Computed values

Q: What does HSE06 (relaxed in HSE06) give for O interstitial in amorphous In-Ga-Zn-O (In:Ga:Zn = 1:1:2) (mean across sites) (remark: a learned potential made the glass; not checked against measurements, and a related check on crystals missed; the RPA puts such levels lower in energy)?
A: The transition level below conduction band (0/-2) is 1.06 eV.

Q: What does DFT-r2SCAN give for O interstitial in amorphous In-Ga-Zn-O (In:Ga:Zn = 5:1:3) (at a site where it rests at charge 0 as a peroxide ion, with O bonded to Ga at 2.03 Å, Zn at 2.14 Å, In at 2.37 Å, and O bonded to Zn at 2.13 Å, Zn at 2.21 Å, In at 2.31 Å) (remark: a learned potential made the glass; not checked against measurements, and a related check on crystals missed; a single hole may be bound too weakly; one site in one model)?
A: The transition level below conduction band (0/-1) is 0.39 eV, the transition level below conduction band (-1/-2) is 0.61 eV, the transition level above valence band (0/-1) is 0.71 eV and the transition level above valence band (-1/-2) is 0.49 eV.

Task: estimate the DFT-HSE06 result for the nitrogen-on-oxygen substitutional defect in Ga<sub>2</sub>O<sub>3</sub> (amorphous) (at the oxygen site whose three bonds to gallium measured 1.82, 1.91 and 1.95 Å before defect formation) (remark: a learned potential made the glass; not checked against measurements, and a related check on crystals missed; the RPA puts such levels lower in energy; one site in one model).
Answer: transition level below conduction band (+1/-1) 1.39 eV

Task: estimate the HSE06 (relaxed in HSE06) result for interstitial H in amorphous In-Ga oxide (In:Ga = 1:2) (180-atom sample no. 5) (remark: a learned potential made the glass; not checked against measurements; the RPA puts such levels lower in energy).
Answer: transition level below conduction band (+1/-1, between each charge's most stable site, counting only the hydride at -1) -0.63 eV and transition level below conduction band (+1/-1, between each charge's most stable site) -0.40 eV

Task: estimate the HISS result for V_O filled by one H in low-density amorphous InGaZnO<sub>4</sub> (mass density 5.24 g/cm³) (mean across sites) (remark: a learned potential made the glass; not checked against measurements; some of its traps are shallow in r2SCAN, and may ionise in a larger cell).
Answer: transition level below conduction band (+1/-1) -0.17 eV and transition level below conduction band (+1/-1, after any downhill hop at each charge) -0.29 eV

Q: What does HISS give for substitutional F on the O site in amorphous In-Zn-O (In:Zn = 1:2) (mean across sites) (remark: a learned potential made the glass; not checked against measurements; some sites trap no further electrons; some of its traps are shallow in r2SCAN, and may ionise in a larger cell)?
A: The transition level below conduction band (+1/-1) is -0.74 eV.

Q: What does DFT-r2SCAN give for self-trapped holes (peroxide, charge state +2) in amorphous In-Zn-O (In:Zn = 1:1) (on atoms up to a few Å from a valence-band-edge O atom initially bound to Zn at 1.90 and 1.92 Å and to In at 2.13 Å) (remark: a learned potential made the glass; not checked against measurements, and a related check on crystals missed; one site in one model; includes a lasting rearrangement of the glass; the holes would rather be in the valence band)?
A: The transition level below conduction band (+2/0) is 1.07 eV and the transition level above valence band (+2/0) is -0.20 eV.

Q: What does DFT-HSE06 give for self-trapped holes (peroxide, charge state +2) in amorphous In-Zn-O (In:Zn = 1:5) (within a few Å of an O site at the valence band maximum, originally coordinated to four Zn atoms at 1.88, 2.01, 2.06 and 2.09 Å) (remark: a learned potential made the glass; not checked against measurements, and a related check on crystals missed; one site in one model)?
A: The transition level below conduction band (+2/0) is 1.15 eV and the transition level above valence band (+2/0) is 0.83 eV.

Q: What does r²SCAN+rVV10 + spin-orbit coupling give for a single Al atom adsorbed on a suspended h-BN monolayer (remark: the conduction band edge is a weakly bound state; such values missed their lab check)?
A: The transition level below conduction band (+1/0) is 3.27 eV and the transition level below conduction band (0/-1) is 0.35 eV.

Task: estimate the HSE06 (relaxed in HSE06) result for substitutional N on the O site in amorphous Ga-Zn-O (Ga:Zn = 1:1) (on O site, pre-defect bond distances to Ga/Zn/Zn = 1.80/1.85/1.96 Å) (remark: a learned potential made the glass; not checked against measurements, and a related check on crystals missed; the RPA puts such levels lower in energy; one site in one model).
Answer: transition level below conduction band (+1/-1) 1.27 eV

Q: What does DFT-HSE06 give for a substitutional fluorine impurity (F_O) in amorphous In-Ga-Zn-O of composition In:Ga:Zn = 2:2:1 (at the oxygen site bound to gallium at 1.83 and 1.87 Å and to indium at 2.19 Å before defect formation) (remark: a learned potential made the glass; not checked against measurements; one site in one model)?
A: The transition level below conduction band (+1/-1) is -0.58 eV.

Task: estimate the DFT-HSE06 result for self-trapped holes (peroxide, charge state +2) in amorphous In-Ga-O (In:Ga = 1:1) (on atoms within a few Å of an O site at the VBM, initially bonded to Ga (1.91 Å), In (2.04 Å) and In (2.13 Å)) (remark: a learned potential made the glass; not checked against measurements, and a related check on crystals missed; one site in one model).
Answer: transition level below conduction band (+2/0) 1.94 eV and transition level above valence band (+2/0) 0.90 eV

Task: estimate the DFT-HSE06 result for the molecular O<sub>2</sub> interstitial defect in amorphous GaZnO (Ga/Zn = 5/1) (site: beside a void, form at q = 0: triplet O<sub>2</sub>, metal bonds: none on either O) (remark: a learned potential made the glass; not checked against measurements, and a related check on crystals missed; one site in one model).
Answer: transition level below conduction band (0/-2) 1.07 eV, transition level below conduction band (0/-1) 1.29 eV and transition level below conduction band (-1/-2) 0.85 eV

Q: What does DFT-HSE06 give for interstitial H in amorphous In-Ga-Zn oxide (In:Ga:Zn = 3:1:1) (mean over sites) (remark: a learned potential made the glass; not checked against measurements; the RPA puts such levels lower in energy; some of its traps are shallow in r2SCAN, and may ionise in a larger cell)?
A: The transition level below conduction band (+1/-1) is -0.94 eV and the transition level below conduction band (+1/-1, after any downhill hop at each charge) is -0.94 eV.

Task: estimate the DD-PBE0 result for an interstitial O2 molecule in amorphous In-Ga-Zn oxide (In:Ga:Zn = 4:1:1) (at a site beside a void where it rests at charge 0 as a triplet O2 molecule, with O bonded to In at 2.49 Å, and O bonded to no metal) (remark: a learned potential made the glass; not checked against measurements, and a related check on crystals missed; one site in one model; includes a lasting rearrangement of the glass).
Answer: transition level below conduction band (0/-1) 0.97 eV and transition level below conduction band (-1/-2) 0.93 eV

Task: estimate the DD-PBE0 result for interstitial O in amorphous In-Zn-O with an In/Zn atomic ratio of 1/3 (site geometry at q = 0: peroxide, O(1)–Zn 1.95 Å, O(1)–In 2.21 Å, O(2)–Zn 1.95, 2.06 Å) (remark: a learned potential made the glass; not checked against measurements, and a related check on crystals missed; one site in one model; includes a lasting rearrangement of the glass).
Answer: transition level below conduction band (0/-2) 0.63 eV and transition level above valence band (0/-2) 2.14 eV